Q: What does r2SCAN+rVV10 give for a shorted capacitor of polar (Pca21) ZrO2 (001) between Mo(110) electrodes (8 cation planes thick, bcc Mo strained to fit the film, abrupt single-domain model, polarization counted from cubic fluorite, with 1 O removed for each outermost cation at its top interface, polarized away from the top interface, planes counted from the interface that the polarization points away from) (remark: not checked against measurements)?
A: The local cation–anion polar displacement normal to the interface at cation plane 2 is 0.28 angstrom, the local cation–anion polar displacement normal to the interface at cation plane 3 is 0.29 angstrom, the local cation–anion polar displacement normal to the interface at cation plane 4 is 0.30 angstrom, the local cation–anion polar displacement normal to the interface at cation plane 5 is 0.30 angstrom, the local cation–anion polar displacement normal to the interface at cation plane 6 is 0.30 angstrom and the local cation–anion polar displacement normal to the interface at cation plane 7 is 0.30 angstrom.

Q: What does r2SCAN+rVV10 give for an MFM capacitor at V = 0 (film: Pca21 ZrO2 (001), both electrodes: TiN (111) with Ti termination) (8 cation planes thick, rock-salt TiN strained to fit the film, abrupt single-domain model, polarization counted from cubic fluorite, with 1 O added for each outermost cation at its top interface, polarized toward the top interface, planes counted from the interface that the polarization points away from) (remark: not checked against measurements)?
A: The local cation–anion polar displacement normal to the interface at cation plane 2 is 0.28 angstrom, the local cation–anion polar displacement normal to the interface at cation plane 3 is 0.30 angstrom, the local cation–anion polar displacement normal to the interface at cation plane 4 is 0.30 angstrom, the local cation–anion polar displacement normal to the interface at cation plane 5 is 0.31 angstrom, the local cation–anion polar displacement normal to the interface at cation plane 6 is 0.31 angstrom and the local cation–anion polar displacement normal to the interface at cation plane 7 is 0.30 angstrom.

Q: What does r2SCAN+rVV10 give for a short-circuited Cr(110)/Hf0.5Zr0.5O2(001)/Cr(110) capacitor with a polar Pca2_1 film (8 cation planes thick, ordered alloy, bcc Cr strained to fit the film, abrupt single-domain model, polarization counted from cubic fluorite, polarized from bottom to top, with one O moved from the film's outermost layer into the electrode at the bottom interface, one per 79 Å², neutral cell, planes counted from the interface that the polarization points away from) (remark: not checked against measurements; the electrode is strained by up to 5.4%)?
A: The local cation–anion polar displacement normal to the interface at cation plane 2 is 0.31 angstrom, the local cation–anion polar displacement normal to the interface at cation plane 3 is 0.31 angstrom, the local cation–anion polar displacement normal to the interface at cation plane 4 is 0.31 angstrom, the local cation–anion polar displacement normal to the interface at cation plane 5 is 0.31 angstrom, the local cation–anion polar displacement normal to the interface at cation plane 6 is 0.32 angstrom and the local cation–anion polar displacement normal to the interface at cation plane 7 is 0.33 angstrom.